First-principles data

## wurtzite gallium nitride, germanium dopant on a gallium site next to a manganese dopant on a gallium site, charge +1, spin 2, about C1 symmetry, nucleus: Ga with 4 N at 1.93 to 1.95 Å, 3.21 Å from the atom with the most spin
PBEsol on HSE06 geometries results
remark: the isotropic part lacks core polarization
A_iso(⁶⁹Ga): 19.7 MHz
⁶⁹Ga anisotropic hyperfine parameter b (A∥ = a + 2b): 1.18 MHz